Calculated properties

[r²SCAN] FeTe2O5Br [P21/c, No. 14] (remark: in its own antiferromagnetic order): magnetic moment per atom = 0.00 Bohr magnetons per atom
[B3LYP] Sc2Co [I4/mcm, No. 140] (remark: in its own antiferromagnetic order): magnetic moment per atom = 0.00 Bohr magnetons per atom
[PBE+D3] monoclinic CuO [C2/c]: magnetic moment per atom = 0.00 Bohr magnetons per atom
[revPBE] KEuSiS4 [P21]: magnetic moment per atom = 0.86 Bohr magnetons per atom
[LAK] FeB-type TiB: magnetic moment per atom = 0.00 Bohr magnetons per atom
[PBE+U] Yb2Ni12P7 [P-6, No. 174]: magnetic moment per atom = 0.10 Bohr magnetons per atom
[PBE+D3] Eu9MgB20O41S2 [P63/m, No. 176]: magnetic moment per atom = 0.78 Bohr magnetons per atom
[r2SCANh] Na7Co2O6 [C2/c, No. 15] (remark: in its own antiferromagnetic order): magnetic moment per atom = 0.00 Bohr magnetons per atom